{"formula": "GaN(0001) (0.75 ML OH + 0.25 ML H₂O, occupying all Ga top sites)", "case": "etch step *Ga + *OH + HF(g) + H2O(g) → *Ga-F + H2O(g) + H2O(g) (HF turning OH into H2O, with H2O as the proton's relay), 1.05 nm² cell", "xc": "RPBE//r²SCAN+rVV10", "remark": "not checked against measurements; a barrierless path may exist; a lower path may exist; other bonds change too; the polar slab has an unscreened field; the surface is metastable, as it has a lower form", "activation barrier (from the adsorbed state) [eV]": 0.53, "overall barrier (largest rise from any state to a later one, desorption included) [eV]": 0.84}
{"formula": "SiO₂/Si₀.₅Ge₀.₅(001) with the substrate at its relaxed lattice constant", "case": "Si atom (bonded to 4 O at 1.61 to 1.64 Å; 1.4 Å into the amorphous SiO2 from the interface) in a stack", "xc": "HSE06", "remark": "one small model of the interface; the alloy is an ordered stand-in", "intrinsic-atomic-orbital (IAO) charge of Si (ground state) [e]": 1.80}
{"formula": "non-crystalline In-Ga oxide of metal composition In:Ga = 1:1", "case": "In atom (bonded to 7 O; to 6 O without the defect; 3.56 Å from the defect) at an O vacancy holding one H (charge -1; as H on metal; the missing O was bonded to 3 In and 1 Ga; nearest metals Ga at 1.7 Å, In at 1.8 Å, In at 2.5 Å, Ga at 3.6 Å and Ga at 3.7 Å)", "xc": "r²SCAN", "remark": "such values missed their lab check, which had only other elements; a learned potential made the glass; metals trap two of the electrons, and in HSE06 such forms are almost never as stable as charge +1", "quadrupole coupling C_Q of ¹¹⁵In [MHz]": 221, "field-gradient asymmetry η": 0.67}
{"formula": "anatase TiO₂ supercell of 8 formula units with 2 Al substituting for Ti and 2 Cl for O", "case": "lowest arrangement found, stress-free", "xc": "LDA", "remark": "the same calculation in r2SCAN+rVV10 missed its lab check; these methods wrongly put other TiO2 phases below rutile", "energy relative to the rutile phase [meV per formula unit]": 22.1}
{"formula": "LiIrIn2", "sg": "Fm-3m", "xc": "r²SCAN", "remark": "not checked against measurements", "product ρλ of resistivity and mean free path (constant mean free path) [×10⁻¹⁶ Ω m²]": 9.74}
{"formula": "aqueous-phase H₂O₂ oxidation of the Ge-H bond in the Ge(GeH₃)₃-H cluster model of Ge", "case": "3 further explicit waters, etchant at 1 mol/L, one-step oxidation", "xc": "r²SCAN-D4/SMD//B3LYP-D4", "remark": "this method missed its lab check; B3LYP-D4 and ωB97M-V disagree, so the saddle may be misplaced; ωB97M-V's barriers for Ge and SiGe are far above those from measured etch rates", "Gibbs energy barrier at 25 °C (largest rise from the reactants or any minimum reached first) [kJ/mol]": 79.2, "log10 of the Eyring rate per bond in s⁻¹ (25 °C, 1 mol/L of etchant)": -1.1}
{"formula": "wurtzite AlN", "sg": "P63mc", "case": "C on Al's site, charge +1, no free-carrier scattering, 1e20 defects/cm³, averaged over directions", "xc": "r²SCAN + T-matrix and Boltzmann transport", "remark": "this method missed its lab check on dopants that give free carriers; the defect's scattering is probably a little low", "lattice thermal conductivity at 200 K [W/(m K)]": 440, "lattice thermal conductivity at 400 K [W/(m K)]": 172, "lattice thermal conductivity at 600 K [W/(m K)]": 110}
{"formula": "T-phase (P42/nmc) ZrO₂ (001) film with 4 layers of metal ions and vacuum on both sides", "case": "indexed on a 3.6 × 3.6 × 5.2 Å cell, with 2 × (O replaced by 2 F) on each face per 26 Å² cell", "xc": "r²SCAN+rVV10", "remark": "not checked against measurements", "energy of the crystal that it was cut from relative to the bulk monoclinic (P21/c) phase [meV per cation]": 60.9}
{"formula": "Mo(C₆H₆)₂ adsorbed on amorphous Si₃N₄ with 4.3 NH₂ and 4.3 NH per nm²", "case": "coverage 0.86 per nm², intact", "xc": "r²SCAN+rVV10", "remark": "not checked against measurements; one small patch, and a learned potential made the glass; the surface is metastable, as it has a lower form", "adsorption energy (negative if bound) [eV]": -0.84}
{"formula": "a-Al₂O₃ between tungsten (110) contacts", "case": "Al atom (bonded to 6 O at 1.82 to 2.19 Å; 3.3 Å into the amorphous Al2O3 from the electrode's outer plane) in a stack", "xc": "r²SCAN ΔSCF", "remark": "atoms' shifts narrowly missed their lab check; one small model of the interface; the stack has a lower, rebuilt form; the shift's zero is unsure by a few tenths of an eV; the frozen core made Al's shifts 12% off in test molecules", "core-level Al 2p binding-energy shift (relative to the mean line 3 to 5.5 Å from the metal in the amorphous Al2O3) [eV]": -0.07}
{"formula": "a-SiC:H with 42 at.% H (modeled as Si₄₀C₄₄H₆₀)", "case": "reaction Si-CH3 + HF → Si-F + CH4 of one molecule with one Si-CH3 bond, at one 1.89 Å bond picked for a low product, with the attacked Si bonded to 4 C, and the leaving C to 3 H and 1 Si at angles of 104°, 109° and 122° to the bond", "xc": "PBE0-D3(BJ) on r²SCAN+rVV10 geometries", "remark": "barely checked against measurements; the glass is a bond-switching model; probably about 0.2 eV too low, to judge by coupled cluster on molecules", "transition-state energy (relative to the free gas and the empty glass) [eV]": 1.64, "activation barrier (from the molecule's lowest state beside the bond) [eV]": 2.00}
{"formula": "polar orthorhombic (Pca21) Hf0.5Zr0.5O2 with Ga on 12.5% of the cation sites and Ta on 12.5% of the cation sites", "case": "stress-free, one quasi-random Hf12Zr12Ga4Ta4O64 cell", "xc": "r²SCAN+rVV10", "remark": "not checked against measurements", "lattice constant a [Å]": 5.268, "lattice constant b [Å]": 4.978, "lattice constant c [Å]": 5.025}
{"formula": "Re", "sg": "P63/mmc", "case": "H migration by the interstitial mechanism", "xc": "RPBE on rescaled r²SCAN geometries", "remark": "the same calculation in r2SCAN missed its lab check on activation energies", "migration barrier for diffusion along [001] (without zero-point energy) [eV]": 0.44, "migration barrier for diffusion along [001] (with zero-point energy from r2SCAN) [eV]": 0.52}
{"formula": "a-SiO₂ terminated by OH at an areal density of 4.1 nm⁻²", "case": "band of the torsion of OH bonded to Si (the lower in wavenumber of 2 such; 2 modes per cell) at the reacting site after the step O-SiHCl2* + H2O → O-SiHCl(OH)* + HCl (earlier: SiHCl3 binds at O-H and loses Cl as HCl), 1.5 nm² cell", "xc": "PBEsol", "remark": "not checked against measurements; one small patch, and a learned potential made the glass; the product may have lower forms; less sure, as it couples to atoms that were held", "infrared intensity (per cell, field normal to the surface) [km/mol]": 81}
{"formula": "Si DB with three Si nearest neighbours near the interface of Si(001)/SiO₂/HfO₂:Al", "case": "0.7 Å into the Si from interface 1, the upper (001) face of Si against SiO2", "xc": "HSE06", "remark": "one site in one model; this method failed its lab check", "transition level above valence band of Si (0/-1) [eV]": 0.86, "transition level below conduction band of Si (0/-1) [eV]": 0.27, "transition level above valence band of amorphous SiO2 (0/-1) [eV]": 4.46, "transition level below conduction band of amorphous SiO2 (0/-1) [eV]": 3.01, "transition level above valence band of amorphous HfO2 (0/-1) [eV]": 4.22, "transition level below conduction band of amorphous HfO2 (0/-1) [eV]": 1.33}
{"formula": "Cu", "sg": "Fm3̄m", "case": "adsorbed atomic F on the (111) surface, unreconstructed, with the B step (close-packed, with a triangular microfacet), on the vicinal (332) surface with terraces 11.7 Å wide, one F per 7.6 Å of step, with F in the terrace's middle, in an hcp hollow, bonded to 3 Cu of the terrace", "xc": "PBEsol", "remark": "not checked against measurements", "energy relative to its best terrace site [eV]": 0.03}
{"formula": "bare monoclinic HfO2(-111)", "case": "surface Hf atom (bonded to 6 O, and to Cl of the adsorbate; 1.4 Å below the adsorbate-free surface's top heavy atom; one of 4 alike) beside intact adsorbed ZrCl4, coverage 0.76 per nm²", "xc": "HSE06 ΔSCF on r²SCAN+rVV10 geometries", "remark": "its lab check passed, but had no case like this; partly dissociated, with a bond stretched by over 18%; less sure for a transition metal in a compound", "core-level Hf 4f7/2 binding-energy shift (relative to the substrate's own line) [eV]": 0.05}
{"formula": "α-Al2O3", "sg": "R-3c", "case": "interstitial C, charge 0, C1 symmetry, local vibrational mode: the 2nd highest of 2, an asymmetric Al-C-Al stretch", "xc": "r²SCAN", "remark": "its lab check passed, but had no case like this", "isotope shift of the harmonic wavenumber (¹³C in place of ¹²C at the defect's C) [cm-1]": -26.2}
{"formula": "Si + Se system (two neutral atoms in free space)", "case": "lowest electronic state found, relative to the separate atoms", "xc": "scalar-relativistic ωB97M-V", "remark": "not checked against measurements", "interaction energy (0.2 Å apart) [eV]": 9025.8, "interaction energy (0.25 Å apart) [eV]": 5636.6, "interaction energy (0.3 Å apart) [eV]": 3661.9, "interaction energy (0.35 Å apart) [eV]": 2480.4, "interaction energy (0.4 Å apart) [eV]": 1752.6, "interaction energy (0.45 Å apart) [eV]": 1286.1}
{"formula": "a parallel bilayer of MoSe2 in AbA AbA stacking", "case": "under a vertical pressure of 4 GPa, sites lettered from the bottom, anions in capitals", "xc": "LDA", "remark": "not checked against measurements", "energy (enthalpy) relative to AbA BcB stacking [meV per unit cell]": 229.14, "interlayer spacing between the facing atomic planes [Å]": 3.381}
{"formula": "gas-phase reaction Ta(NtBu)H(NEtMe)2 → Ta(NtBu)(NEtMe) + HNEtMe", "xc": "PBE0-D3(BJ)", "remark": "not checked against measurements; the saddle lies below the separated products", "activation enthalpy at 298 K (one step) [kJ/mol]": 238.6, "activation entropy at 298 K and 1 bar (one step) [J/(mol K)]": -11}
{"formula": "the reaction Hf(NH2)Cl3* → Hf(HCl)(NH)Cl2* on Hf/N-terminated HfN(100)", "xc": "r²SCAN+rVV10//rev-vdW-DF2", "remark": "this method puts whole depositions too far uphill; the program warned about an electronic state", "reaction energy (each species adsorbed separately) [eV]": 3.06}
{"formula": "HfZrO₄", "sg": "Pc", "case": "Ga(Hf) center, net spin 1 μB at charge -2 and 0 μB at charge -3", "xc": "r²SCAN", "remark": "one charge is never the lowest (negative U); the same atoms are lower as another defect; the host also self-traps holes; from an extrapolated curve; such barriers missed their lab check, and real ones can be far lower", "Marcus capture barrier (hole capture at charge -3) [eV]": 2.23}
{"formula": "Be + Br system (two neutral atoms in free space)", "case": "lowest electronic state found, spin-unrestricted", "xc": "scalar-relativistic r²SCAN", "expectation value of S² (0.1 Å apart)": 0.76, "expectation value of S² (0.125 Å apart)": 0.76, "expectation value of S² (0.15 Å apart)": 0.76, "expectation value of S² (0.2 Å apart)": 0.76, "expectation value of S² (0.25 Å apart)": 0.76, "expectation value of S² (0.3 Å apart)": 0.76}